First-principles data

Formula  Case  Method  Remark  ε∞ (mean)
polar orthorhombic (Pca21) Hf0.25Zr0.75O2 with Ti on 6.25% of the cation sites  stress-free, one quasi-random Zr23Hf7Ti2O64 cell  PBEsol  not checked against measurements  5.56